First-principles data

r2SCAN+rVV10 gives trigonal Ge2As2Te5 [P-3m1] a band gap pressure coefficient of -92.6 meV/GPa, a calculated bandgap volume deformation potential αV of 3.39 eV and an incompressibility K of 36.6 GPa.
r2SCAN predicts that orthorhombic Ba2Ag3Al5 [Ibam] has a 11 component of the elastic stiffness tensor in Voigt notation of 77.2 GPa, a 12 component of the elastic stiffness tensor in Voigt notation of 46.7 GPa, a 13 component of the elastic stiffness tensor in Voigt notation of 43.3 GPa, a 22 component of the elastic stiffness tensor in Voigt notation of 82.5 GPa, a 23 component of the elastic stiffness tensor in Voigt notation of 45.1 GPa and a 33 component of the elastic stiffness tensor in Voigt notation of 74.7 GPa.
r2SCAN+rVV10 gives monoclinic Cs2LaNdSe4 [P2/m] an electron density-of-states effective mass of 0.98 m₀, an electron effective density of states (Nc) at 300 K of 2.4e+19 cm^-3, an energy offset of the second conduction band from the first of 0.02 eV, an effective hole mass of 0.97 m₀, a density-of-states mass md* for holes of 1.7 m₀ and an effective density of states in the valence band at 300 K of 5.8e+19 cm^-3.
r2SCAN+rVV10 gives monoclinic PaPuCl5 [P21/m] an atomic volume of 25.9 Å³/atom.
r2SCAN gives Hf3Ir2PdAl3 [P-62m] an interband ε2 at 0.5 eV of 37, an interband ε2 at 0.75 eV of 17, an interband ε2 at 1 eV of 13, an interband ε2 at 1.25 eV of 31, an interband ε2 at 1.5 eV of 28 and an interband ε2 at 2 eV of 25.
r2SCAN gives tetragonal CuSn4 [I4/mmm] a ⟨ε2^inter⟩ (800–2500 nm) of 53.
In experiments on FePO4 (α, P3121), the density is 3.05 g/cm³ (298 K, average of five determinations, crystal structure). r2SCAN+U gives FePO4 [I-4] an E_above_hull of 28 meV per atom and a mass per unit volume of 2.51 g/cm3.
r2SCAN gives orthorhombic Co2Ir3Pt2 [Cmmm] a ρλ product along the least favorable axis of 23.1 ×10⁻¹⁶ Ω m².
r2SCAN shifted to the HSE06 gap predicts that orthorhombic K2CuP2O7 [Pnma] has a refractive index at 589 nm for light polarized along a of 1.54, a n (E ∥ b, λ = 589 nm) of 1.65 and a refractive index along the c axis at 589 nm of 1.55.
r2SCAN gives Sr3Gd4O9 [R3] a 11 component of the elastic stiffness tensor in Voigt notation of 187 GPa, a 12 component of the elastic stiffness tensor in Voigt notation of 93.4 GPa, a 13 component of the elastic stiffness tensor in Voigt notation of 62.1 GPa, a 33 component of the elastic stiffness tensor in Voigt notation of 210 GPa, a 44 component of the elastic stiffness tensor in Voigt notation of 33.7 GPa and a 14 component of the elastic stiffness tensor in Voigt notation of 1.8 GPa.
r2SCAN+rVV10 gives monoclinic Rb2Er2HfTe6 [C2/m] a VB1–VB2 splitting of 0.00 eV.
r2SCAN gives tetragonal Ca2Sc4Bi3O2 [I4/mmm] an atomic volume of 22.2 Å³/atom.
r2SCAN shifted to the HSE06 gap predicts that orthorhombic AgPtInO4 [Imma] has a refractive index at 589 nm for light polarized along a of 2.56, a n (E ∥ b, λ = 589 nm) of 2.49 and a refractive index along the c axis at 589 nm of 2.52.
r2SCAN gives tetragonal Hf2WNi [P4/mmm] a reflectance at 450 nm of 46 %, a reflectance at 550 nm of 55 %, a reflectance at 633 nm of 57 % and a reflectance at 650 nm of 57 %.
r2SCAN predicts that orthorhombic CeRhGa [Pnma] has an average Ce Bader charge of 1.31 e, an average Rh Bader charge of -1.17 e and an average Ga Bader charge of -0.14 e.
r2SCAN+U gives triclinic FeSnF4 [P-1] a Néel transition temperature of 27 K, a magnetic transition temperature from mean-field theory (MFT) of 47 K, a Weiss temperature of -48 K, a spin-wave bandwidth of 6.1 meV, a fastest spin-wave speed of 2.5 km/s and a minimum magnon velocity v_min of 1.0 km/s.